Simulation summary

compound & space group & case & method & result \\
\hline
Ca2MgMoN4 & No. 31 & electrons as charge carriers & HSE06 + SOC & Seebeck coefficient at 900 K (doping 1e+18 per cm³) -769 μV/K; Seebeck coefficient at 900 K (doping 1e+19 per cm³) -571 μV/K; Seebeck coefficient at 900 K (doping 1e+20 per cm³) -373 μV/K; Seebeck coefficient at 900 K (doping 1e+21 per cm³) -179 μV/K \\
NiInCr4S8 & F-43m & - & DFT (r2SCAN) & mean on site force constant (Ni) 90 N/m; mean on site force constant (In) 176 N/m; mean on site force constant (Cr) 184 N/m; mean on site force constant (S) 160 N/m \\